Simulation summary

We ran HSE06@PBE on the ordered CdS0.5Se0.5 (1 0 0) surface in #31 (d_slab = 6.3 Å) and found that its ionisation energy is 6.5 eV. We ran DFT (PBEsol) on the yttrium orthoaluminate (11-20) surface in #167 (d_slab = 5.3 Å) and found that its ionisation energy is 6.4 eV. When a (100) surface slab of ordered In0.5Ga0.5As (~12 Å slab cut parallel to {11-20} of the hexagonal parent structure, with Sb occupying the outermost As sites) is calculated with hybrid DFT (HSE06), the ionisation energy is 5.3 eV. We ran hybrid DFT (HSE06) on a sheet of GeBiSbTe4 (remark: doubtful: the step to a band edge, which was taken from another method's bands, may not hold here) and found that its ionisation energy is 5.3 eV. We ran DFT (PBEsol) on the AlGaNAs (11-20) surface in #160 (d_slab = 3.5 Å) and found that its ionisation energy is 5.4 eV. We ran TPSS on the ordered Hf0.5Ti0.5O2 (0 1 0) surface in #18 (d_slab = 10.1 Å) and found that its ionisation energy is 6.8 eV. We ran DFT (PBE) on the ordered HgS0.6Te0.4 (11-20) surface in #160 (d_slab = 4.4 Å) and found that its ionisation energy is 5.3 eV. When the (110) surface of LiZnN in F-43m (10.3 Å film) is calculated with HSE06@PBE, the ionisation energy is 4.6 eV. We ran r2SCAN+rVV10 on an ultrathin sheet of MoSeTe in #8 (N = 2 layers) (remark: doubtful) and found that its ionisation energy is 5.0 eV. When the carbon (1 1 1) surface in #227 (H-passivated thin film, t = 12.3 Å) is calculated with DFT (PBE), the ionisation energy is 3.4 eV. We ran DFT (r2SCAN) on the Hg3CdZn2Te6 (0 1 0) surface in #8 (d_slab = 20.1 Å) and found that its ionisation energy is 5.2 eV. When a sheet of GeSb2SeTe3 in R3m (1 layer) is calculated with LAK (remark: doubtful), the ionisation energy is 5.0 eV. We ran DFT (r2SCAN) on the (11-20) surface of GaAlP2 in P3m1 (3.9 Å film) and found that its ionisation energy is 6.1 eV. When the (100) surface of InAlO3 in C2/m (6.3 Å film) is calculated with DFT (PBEsol), the ionisation energy is 6.8 eV. When an ultrathin sheet of antimony trisulfide in #166 (N = 3 layers) is calculated with PBE+D3, the ionisation energy is 5.6 eV. When the GaCu2ScO4 (11-20) surface in #164 (d_slab = 7.7 Å) is calculated with hybrid DFT (HSE06), the ionisation energy is 4.9 eV.